PW6B95-D3(BJ)//ωB97X-D3(BJ) run on gas-phase oxidative addition Rh(acac) + Cl2 → Rh(acac)Cl2, acac: acetylacetonate (remark: the same calculation in ωB97M-V missed its lab check on transition metals' reaction enthalpies; a ground state's spin is unsure) finished: reaction enthalpy ΔH_r (298 K) = -318.5 kJ mol⁻¹
CCSD(T)//ωB97X-D3(BJ) run on the gas-phase oxygen transfer IrCl3 + N2O → IrOCl3 + N2 (remark: the same calculation in ωB97M-V missed its lab check on transition metals' reaction enthalpies; strong spin-orbit coupling is left out) finished: reaction enthalpy ΔH_r (298 K) = -235.0 kJ mol⁻¹
CCSD(T)//ωB97X-D3(BJ) run on homogeneous gas-phase protolytic reaction between Si(CH3)4 and CH3OH producing Si(CH3)3(OCH3) and CH4 finished: reaction enthalpy ΔH_r (298 K) = -109.5 kJ mol⁻¹
PBE0-D3(BJ)//ωB97X-D3(BJ) run on gas-phase protolysis Ru(CH2CHCH2)2(cod) + HCl → Ru(CH2CHCH2)(cod)Cl + CH3CHCH2, cod: 1,5-cyclooctadiene (remark: the same calculation in ωB97M-V missed its lab check on transition metals' reaction enthalpies) finished: reaction enthalpy ΔH_r (298 K) = -12.6 kJ mol⁻¹
PW6B95-D3(BJ)//ωB97X-D3(BJ) run on homogeneous gas reaction in which Ti(CH3)3F and Al(CH3)3 swap ligands to yield Ti(CH3)4 and Al(CH3)2F (remark: not checked against measurements) finished: reaction enthalpy ΔH_r (298 K) = 30.4 kJ mol⁻¹
r2SCAN-D4//ωB97X-D3(BJ) run on the gas-phase ligand exchange ScHBr2 + SiH4 → ScH2Br + SiH3Br (remark: not checked against measurements) finished: reaction enthalpy ΔH_r (298 K) = 151.8 kJ mol⁻¹
PW6B95-D3(BJ)//ωB97X-D3(BJ) run on homogeneous gas-phase protolytic reaction between Sc(NH2)Cl2 and NH3 producing Sc(NH2)2Cl and HCl (remark: the same calculation in ωB97M-V missed its lab check on transition metals' reaction enthalpies) finished: reaction enthalpy ΔH_r (298 K) = 109.6 kJ mol⁻¹
PBE0-D3(BJ)//ωB97X-D3(BJ) run on protolytic cleavage of a ligand from TaBr5 by HN(CH3)2 yielding Ta(N(CH3)2)Br4 and HBr in the gas phase (remark: the same calculation in ωB97M-V missed its lab check on transition metals' reaction enthalpies) finished: reaction enthalpy ΔH_r (298 K) = 2.6 kJ mol⁻¹
r2SCAN-D4//ωB97X-D3(BJ) run on the gas-phase ligand exchange InF3 + BBr3 → InBrF2 + BBr2F (remark: not checked against measurements) finished: reaction enthalpy ΔH_r (298 K) = -150.3 kJ mol⁻¹
PW6B95-D3(BJ)//ωB97X-D3(BJ) run on the gas-phase ligand exchange SiH2Cl2 + Si(CH3)3(N(CH3)2) → SiHCl2N(CH3)2 + SiH(CH3)3 (remark: not checked against measurements) finished: reaction enthalpy ΔH_r (298 K) = -22.3 kJ mol⁻¹
CCSD(T)//PBE0-D3(BJ) run on gas-phase reaction IrI3 + H2 → IrHI2 + HI (remark: not checked against measurements; a ground state's spin is unsure; the program warned about an electronic state) finished: ΔrH(298 K) = 25.3 kJ mol⁻¹
PBE0-D3(BJ)//ωB97X-D3(BJ) run on the gas-phase ligand exchange Ti(CH3)Br3 + Al(CH3)3 → Ti(CH3)2Br2 + Al(CH3)2Br (remark: not checked against measurements) finished: reaction enthalpy ΔH_r (298 K) = 4.8 kJ mol⁻¹